When H_i in the interfacial region of Si₂N₂O on Si(001) (d = 0.4 Å from interface 2 into a-Si₂N₂O, bonding: 1 N (q = +1), 1 N (q = -1)) is calculated with HSE (remark: one site in one model; a metastable level; the H stays a proton, with its electrons on the stack's own atoms; this method missed its lab check), the vertical charge transition level above the Si VBM (charge -1 → 0) is 0.58 eV, the E_rel (q: -1 → 0, after the vertical transition) is 0.33 eV and the configuration coordinate displacement ΔQ for the 0/-1 transition is 2.5 amu^½ Å. When migration of the B interstitial in CZr [Fm3̄m] (rate-limiting transition state for 3D diffusion, B adjacent to 2 C) is calculated with r²SCAN (remark: rough, from a coarse k-mesh), the relaxation volume is 10.5 Å³.